Task: estimate the PBEsol result for a neutral missing Si atom (site 4 of 7) in monoclinic ordered Sn0.5Si3.5C (space group No. 8) (supercell size: 30 atoms) (remark: doubtful: a missing or small moment may come from starting with too little spin, or none).
Answer: density of states within about 0.4 eV of the Fermi energy 0.213 states/eV per atom

Q: What does PET-OMat-S (machine-learned potential) give for a neutral missing Zr atom in tetragonal Zr2CoNi9 (space group No. 123) (relative to the pure elements, supercell of 48 atoms)?
A: The ΔE_f is 3.43 eV.

Task: estimate the PBEsol result for Zn on the Au site in tetragonal PdAuAgCu (space group No. 99) (on 1 of 8 sublattice sites).
Answer: density of states within about 0.4 eV of the Fermi energy 0.337 states/eV per atom

Task: estimate the r2SCAN+D3(BJ)-ATM result for tetragonal La2Pd2Ge (space group No. 127).
Answer: density of states within about 0.2 eV of the Fermi energy 0.569 states/eV per atom

Q: What does PBEsol give for a neutral missing P atom in zinc-blende indium phosphide (space group No. 216) (indium-rich, 32 atoms/cell)?
A: The ΔE_f is 2.28 eV.

Task: estimate the HSE06 result for a (100) slab of orthorhombic Sc2S2Se (space group No. 71) (7.4 Å slab).
Answer: γ_surf 0.95 J m-2

Q: What does rVV10 give for a 2D slab of tetragonal YbOBr (ytterbium oxybromide) (space group No. 129) (1 ML)?
A: The cleavage energy is 0.35 J m-2.

Q: What does SCAN+rVV10 give for the (100) surface of Cs2MgBr4 (space group I4/mmm) (5.4 Å film)?
A: The valence band maximum below the vacuum level is 5.84 eV.

Q: What does optB88-vdW give for a neutral missing Se atom (site 5 of 10) in trigonal ZrSnPt3Se10 (space group No. 156) (supercell size: 45 atoms)?
A: The density of states within about 0.4 eV of the Fermi energy is 0.191 states/eV per atom.

Task: estimate the HSE06 result for As substituting for O (site 6 of 7) in Zn2SeMoO7 (space group P21) (1 in 28).
Answer: cell length a 5.194 Å, b lattice parameter 8.922 Å, cell length c 7.532 Å, d_avg (doped site to nearest atom) 2.418 Å and relative change in volume per atom 9.714 %

Q: What does PBEsol give for the (110) surface of Nb3Rh (space group Fm-3m) (9.0 Å film)?
A: The workfunction is 4.59 eV.

Task: estimate the HSEsol result for a 2D slab of triclinic MnAs2F12 (space group No. 2) (1 ML).
Answer: magnetic moment per atom 0.33 μB/atom